First-principles data

crystal; symmetry; case; functional; remark; energy relative to the ferromagnetic start [meV per Ni atom]
triclinic Pt3Ni2; P-1, triclinic; no spin; LDA; doubtful: it includes the strain energy of another functional's geometry; -16.40
Ni3Pd3AgBi; Amm2; spins alternating (001) planes; HISS; doubtful: it includes the strain energy of another functional's geometry; 200.5
orthorhombic Pt4NiGa; Cmmm, orthorhombic; no spin; BLYP; doubtful: it includes the strain energy of another functional's geometry; 20.03
orthorhombic NiAg; Pmma, orthorhombic; no spin; TM; doubtful: it includes the strain energy of another functional's geometry; 11.40
tetragonal Ni8In; I4/mmm, tetragonal; no spin; MS-B86bl; doubtful: it includes the strain energy of another functional's geometry; 44.14
Pt7Ni2; P-31m; spins alternating (11-20) planes; MS-PBEl; doubtful: it includes the strain energy of another functional's geometry; -5.32
tetragonal NiNbGe2; P4/nmm, tetragonal; no spin; AM05; doubtful: it includes the strain energy of another functional's geometry; 3.25
Ni3In; Pm-3m; no spin; TM; doubtful: it includes the strain energy of another functional's geometry; 13.56